Simulation summary

At the PBEsol level, Mo1 N2 Ti1 in P6̄m2, no. 187 (-3% equibiaxial strain in (101̄0)) shows a lattice constant c of 5.363 Å, a density of 7.712 g/cm³, a mean distance to the nearest neighbour of 2.099 Å, a shortest distance from Ti to its first shell of neighbours of 2.111 Å, a longest distance from Ti to its first shell of neighbours of 2.132 Å and a strain normal to the (10-10) plane of 1.865 %.
At the PBEsol level, Ba1 Ca1 F4 in R3̄m, no. 166 (-0.75% equibiaxial strain in (112̄0)) shows a lattice constant c of 19.81 Å, a density of 4.306 g/cm³, a mean distance to the nearest neighbour of 2.391 Å, a shortest distance from Ba to its first shell of neighbours of 2.591 Å, a longest distance from Ba to its first shell of neighbours of 2.649 Å and a strain normal to the (11-20) plane of 0.964 %.
According to PBE, rutile-type ZrO2 in P42/mnm (-2.4% biaxial strain in the (100) plane) has a lattice constant c of 3.188 Å, a density of 5.311 g/cm³, a mean distance to the nearest neighbour of 2.096 Å, a shortest distance from O to its first shell of neighbours of 2.096 Å, a longest distance from O to its first shell of neighbours of 2.120 Å and a strain normal to the (100) plane of 3.039 %. In experiments on unstrained ZrO2 (monoclinic, P21/c), the density is 5.7 g/cm³.
According to PBEsol, 39R-SiC (+3% equibiaxial strain in (112̄0)) has a lattice constant c of 101.1 Å, a density of 3.064 g/cm³, a mean distance to the nearest neighbour of 1.904 Å, a shortest distance from C to its first shell of neighbours of 1.903 Å, a longest distance from C to its first shell of neighbours of 1.943 Å and a strain normal to the (11-20) plane of -0.848 %. In the lab, unstrained SiC (33R, R3m) shows a = 3.073, c = 82.96 Å. In the lab, unstrained SiC (phase not stated, 6-layer polytype) shows a density of 3.22 g/cm³ (ceramic, hot-pressed armor grade SiC-N, mixed 6H, 15R, 3C polytypes).